First-principles data

diffusion Monte Carlo on cohesion (with LDA's fixed nodes, against r²SCAN+rVV10) predicts that BaSrZr2O6 in Fm-3m has a DMC correction to the cohesive energy of -0.22 eV/atom.